{"compound": "Fe3Co5Pd2", "space_group": "P3m1", "system": "Cu substituting for Fe (site 2 of 3), 11.1% Cu", "method": "PBEsol", "density of states within about 0.4 eV of the Fermi level [states/eV per atom]": 1.156, "spin polarisation near the Fermi level [%]": -48.96, "net spin moment of the cell [μB]": 47.02, "largest spin moment on one atom [μB]": 2.724}
{"compound": "InWO₄", "space_group": "Cmmm", "system": "neutral point defect V_W, 24-atom host supercell", "method": "r²SCAN+SOC", "density of states within about 0.4 eV of the Fermi level [states/eV per atom]": 0.544}
{"compound": "V6IrGe", "space_group": "Pm-3", "system": "neutral V-on-Ge antisite, 32-atom cell", "method": "r²SCAN", "density of states within about 0.4 eV of the Fermi level [states/eV per atom]": 0.894}
{"compound": "Y₃Mg₂", "space_group": "P4/mmm", "system": "neutral point defect V_Mg (site 1 of 2), 40-atom host supercell", "method": "MS0", "density of states within about 0.4 eV of the Fermi level [states/eV per atom]": 1.154}
{"compound": "Sc₃GeTe₂", "space_group": "Fddd", "method": "r²SCAN+SOC", "density of states within about 0.4 eV of the Fermi level [states/eV per atom]": 0.422}
{"compound": "AgAu₂Pd₅", "space_group": "Pbam", "system": "neutral point defect V_Pd (site 3 of 3), 32-atom host supercell", "method": "r²SCAN", "density of states within about 0.4 eV of the Fermi level [states/eV per atom]": 1.027}
{"compound": "Mo₃NbS₇Se", "space_group": "Pm", "method": "r²SCAN", "remark": "doubtful", "density of states within about 0.4 eV of the Fermi level [states/eV per atom]": 0.255}
{"compound": "MnYMg₁₄", "space_group": "P6̄m2", "method": "r²SCAN", "density of states within about 0.4 eV of the Fermi level [states/eV per atom]": 0.487, "spin polarisation near the Fermi level [%]": -8.49, "largest spin moment on one atom [μB]": 4.189}